First-principles data

| Crystal | Symmetry | System | Method | Result |
|---|---|---|---|---|
| cubic Cs2 I6 Th1 | Fm-3m | - | DFT-r2SCAN | atomic volume 50.1 Å³/atom |
| hafnium lead carbide MAX phase | - | N atom occupying a C lattice site (N_C), 1 out of 8 | optB88-vdW | DOS near EF (about ±0.4 eV) 0.387 states/eV per atom |